porous organosilicate glass (SiCOH) with two methyl groups to three Si (modelled as Si27C18O45H54), one HF molecule
functional: r2SCAN on r2SCAN+rVV10 geometries
remark: not checked against measurements; the glass is a bond-switching model; in some cells the top is approximate, as no saddle converged, or a lower path may be missing, or one of the path's saddles is unconfirmed, so the barrier may be too low
median permeation activation energy E<sub>P</sub> (5 cells, maximum along the most favorable pathway through the glass, measured from the free gas): -0.15 eV
median E<sub>a</sub> for diffusion (highest transition state on the easiest route through the glass vs. the most stable site, n = 5 cells): 0.27 eV

OSG network (SiCOH) of composition Si<sub>30</sub>C<sub>10</sub>O<sub>55</sub>H<sub>30</sub> with a third as many CH3 groups as silicon atoms, one Kr atom
functional: r2SCAN on r2SCAN+rVV10 geometries
remark: not checked against measurements; the glass is a bond-switching model
median permeation activation energy E<sub>P</sub> (5 cells, maximum along the most favorable pathway through the glass, measured from the free gas): 0.90 eV
median E<sub>a</sub> for diffusion (highest transition state on the easiest route through the glass vs. the most stable site, n = 5 cells): 1.00 eV